DFT results

## VNbO4 in Cmmm, spins alternating (010) planes
PBE+U results
remark: doubtful: it includes the strain energy of another functional's geometry
energy difference E − EFM (reference initialized as FM): 214.3 meV per V atom